Simulation summary

formula; symmetry; functional; result
HfTiNbVO₈; #6; PBEsol; "mean distance from Ti to its 6 nearest neighbours 1.976 Å; mean distance from Nb to its 6 nearest neighbours 1.998 Å"
HfZrTiSiO₈; #3; PBEsol; "mean distance from Ti to its 6 nearest neighbours 1.974 Å; mean distance from Si to its 6 nearest neighbours 1.821 Å"
ZnTiO₃; #12; PBE; mean distance from Ti to its 6 nearest neighbours 1.987 Å
Ca₂Ti₃O₈; #12; PBEsol; mean distance from Ti to its 6 nearest neighbours 1.968 Å